Simulation summary

According to DFT-PBEsol, trigonal CuS$_{2}$Zn (P3m1, No. 156) (ε$_{biax}$ = +3% in the (0001) plane, all other strains zero) has a frequency of the lowest Γ-point optical mode (negative values denote imaginary frequencies) of 71.67 cm-1.

According to DFT-PBE, monoclinic NiPt$_{2}$Si$_{4}$Ti (Pm, No. 6) (+1.6% isotropic strain within the (010) plane) has a longest Ni bond length in the first coordination shell of 2.954 Å and a strain perpendicular to the (010) plane of -2.238 %.